Computed values

crystal	space group	case	functional	remark	isotropic hyperfine coupling constant of ⁶⁷Zn [MHz]	⁶⁷Zn dipolar hyperfine coupling T (A∥ = a_iso + 2T) [MHz]
IGZO	P2/m	(Ga(Zn) + Li(Zn)) complex, Ga and Zn ordered in rows, charge +1, spin 1/2, about C1 symmetry, nucleus: Zn with 4 O at 1.96 to 2.04 Å, 2.04 Å from the atom with the most spin	HSE06	the isotropic part lacks core polarization	-13.6	-0.71